DFT results

Task: estimate the GGA-PBEsol result for wz-AlN:Mg,Sn with 8.33% Mg and 8.33% Sn as percentages of all cation sites (stress-free, single Al40Mg4Sn4N48 special quasirandom structure, collective polarization reversal through the hexagonal-BN-like intermediate) (remark: not checked against measurements).
Answer: activation barrier for ferroelectric switching 188.7 meV per formula unit, energy of the polarization-reversed state with respect to the starting state, for a fixed dopant arrangement 1.7 meV per formula unit and half of the polarisation reversal 2P_s along the c-axis 128.9 μC/cm²

Q: What does GGA-PBEsol give for wz-GaN:Mg,Hf with 16.7% Mg and 16.7% Hf as percentages of all cation sites ((0001) film with εxx = εyy = -2% in the film plane, one Ga32Mg8Hf8N48 SQS supercell, all dipoles reversed together via the layered hexagonal structure) (remark: not checked against measurements)?
A: The activation barrier for ferroelectric switching is 438.7 meV per formula unit, the energy of the polarization-reversed state with respect to the starting state, for a fixed dopant arrangement is -1.2 meV per formula unit and the half of the polarisation reversal 2P_s along the c-axis is 130.2 μC/cm².

Task: estimate the HSE06 on r2SCAN+rVV10 geometries result for Pca2₁ Hf0.5Zr0.5O2 with 18.8% Tb on cation sites, compensated by vacancies on 4.69% of O sites (no applied stress, one quasirandom Hf13Zr13Tb6O61 supercell, single-domain homogeneous reversal, Pbcm-mediated, O crossing from one side of the cation planes to the other) (remark: not checked against measurements; the polar phase is strongly distorted; a more distorted form of the stress-free polar phase is lower).
Answer: activation barrier for ferroelectric switching 139.1 meV per formula unit

Task: estimate the r²SCAN result for polar orthorhombic (Pca21) Hf0.5Zr0.5O2 with Ba on 3.12% of the cation sites and compensating vacancies on 1.56% of the O sites ((111) film at 0% biaxial strain, one quasi-random Zr16Hf15BaO63 cell, uniform polarization reversal through the tetragonal structure) (remark: not checked against measurements).
Answer: activation barrier for ferroelectric switching 66.7 meV per formula unit, energy of the polarization-reversed state with respect to the starting state, for a fixed dopant arrangement 50.3 meV per formula unit and half of the polarisation reversal 2P_s along the c-axis 46.2 μC/cm²

Q: What does GGA-PBEsol give for Pca2₁ Hf0.5Zr0.5O2 with 6.25% Tb on cation sites, compensated by vacancies on 1.56% of O sites (no applied stress, one quasirandom Hf15Zr15Tb2O63 supercell, single-domain homogeneous reversal, Pbcm-mediated, O crossing from one side of the cation planes to the other) (remark: not checked against measurements)?
A: The activation barrier for ferroelectric switching is 145.9 meV per formula unit, the energy of the polarization-reversed state with respect to the starting state, for a fixed dopant arrangement is 3.5 meV per formula unit and the half of the polarisation reversal 2P_s along the c-axis is 66.2 μC/cm².

Task: estimate the r2SCAN+rVV10 result for magnesium-doped wurtzite BeO (25% of cation sites) (stress-free, one Be36Mg12O48 SQS, most favourable unconstrained ferroelectric reversal path identified in a cell of 48 f.u.) (remark: not checked against measurements).
Answer: activation barrier for ferroelectric switching 42.9 meV per formula unit

Task: estimate the HSE06 on r2SCAN+rVV10 geometries result for wz-AlN:Ca,Ti with 16.7% Ca and 16.7% Ti as percentages of all cation sites ((0001) film with εxx = εyy = -3% in the film plane, one Al32Ca8Ti8N48 SQS supercell, all dipoles reversed together via the layered hexagonal structure) (remark: not checked against measurements).
Answer: activation barrier for ferroelectric switching 551.8 meV per formula unit

Q: What does r2SCAN+rVV10 give for wurtzite AlN with Zn on 8.33% of the cation sites and Ti on 8.33% of the cation sites ((0001) film at 0% biaxial strain, one quasi-random Al40Zn4Ti4N48 cell, lowest unconstrained path found for polarization reversal in 48 formula units) (remark: not checked against measurements)?
A: The activation barrier for ferroelectric switching is 81.8 meV per formula unit.

Q: What does GGA-PBEsol give for Pca2₁ HfO2 with 6.25% Nd on cation sites, compensated by vacancies on 1.56% of O sites ((111) film, +2% biaxial strain, one Hf30Nd2O63 SQS, lowest-barrier unconstrained switching path found, 32 f.u.) (remark: not checked against measurements)?
A: The activation barrier for ferroelectric switching is 37.7 meV per formula unit.

Q: What does r2SCAN+rVV10 give for HfO2:(Ba,W) in the polar Pca2₁ phase, on 6.25% and 6.25% of cation sites respectively (stress-free, one Hf28Ba2W2O64 SQS, most favourable unconstrained ferroelectric reversal path identified in a cell of 32 f.u.) (remark: not checked against measurements; the path passes a structure below both polar states; the saddle is unconfirmed)?
A: The activation barrier for ferroelectric switching is 9.0 meV per formula unit.

Q: What does r2SCAN+rVV10 give for Pca2₁ Hf0.5Zr0.5O2 with 3.12% Zn on cation sites, compensated by vacancies on 1.56% of O sites (biaxially strained (0%) (001) film, single Zr16Hf15ZnO63 SQS, coherent polarization reversal through the tetragonal structure) (remark: not checked against measurements)?
A: The activation barrier for ferroelectric switching is 48.6 meV per formula unit, the energy of the polarization-reversed state with respect to the starting state, for a fixed dopant arrangement is 10.1 meV per formula unit and the half of the polarisation reversal 2P_s along the c-axis is 49.5 μC/cm².

Task: estimate the DFT-LDA result for wz-GaN:Mg,Zr with 16.7% Mg and 16.7% Zr as percentages of all cation sites ((0001) film with εxx = εyy = -2% in the film plane, one Ga32Mg8Zr8N48 SQS supercell, all dipoles reversed together via the layered hexagonal structure) (remark: not checked against measurements).
Answer: activation barrier for ferroelectric switching 443.2 meV per formula unit, energy of the polarization-reversed state with respect to the starting state, for a fixed dopant arrangement -1.4 meV per formula unit and half of the polarisation reversal 2P_s along the c-axis 131.1 μC/cm²

Task: estimate the GGA-PBEsol result for Pca2₁ Hf0.5Zr0.5O2 with 6.25% Ca on cation sites, compensated by vacancies on 3.12% of O sites ((001) film, +2% biaxial strain, Hf15Zr15Ca2O62 SQS cell, homogeneous polarization switching with polar and spacer layers interchanged) (remark: not checked against measurements).
Answer: activation barrier for ferroelectric switching 31.7 meV per formula unit, energy of the polarization-reversed state with respect to the starting state, for a fixed dopant arrangement 30.0 meV per formula unit and half of the polarisation reversal 2P_s along the c-axis 38.8 μC/cm²

Task: estimate the r2SCAN+rVV10 result for polar orthorhombic (Pca21) HfO2 with Y on 6.25% of the cation sites and H on 3.12% of the anion sites (stress-free, one quasi-random Hf30Y2O62H2 cell, uniform polarization reversal with oxygen crossing the cation planes, through Pbcm) (remark: not checked against measurements).
Answer: activation barrier for ferroelectric switching 158.8 meV per formula unit, energy of the polarization-reversed state with respect to the starting state, for a fixed dopant arrangement -0.1 meV per formula unit and half of the polarisation reversal 2P_s along the c-axis 66.8 μC/cm²

Q: What does GGA-PBEsol give for polar orthorhombic (Pca21) ZrO2 with Ba on 6.25% of the cation sites and compensating vacancies on 3.12% of the O sites ((111) film at -2% biaxial strain, one quasi-random Zr30Ba2O62 cell, uniform polarization reversal with oxygen crossing the cation planes, through Pbcm) (remark: not checked against measurements)?
A: The activation barrier for ferroelectric switching is 100.2 meV per formula unit, the energy of the polarization-reversed state with respect to the starting state, for a fixed dopant arrangement is -3.5 meV per formula unit and the half of the polarisation reversal 2P_s along the c-axis is 58.8 μC/cm².

Task: estimate the HSE06 on r2SCAN+rVV10 geometries result for wz-AlN:B,Gd with 4.17% B and 4.17% Gd as percentages of all cation sites (stress-free, single Al44B2Gd2N48 special quasirandom structure, collective polarization reversal through the hexagonal-BN-like intermediate) (remark: not checked against measurements).
Answer: activation barrier for ferroelectric switching 271.9 meV per formula unit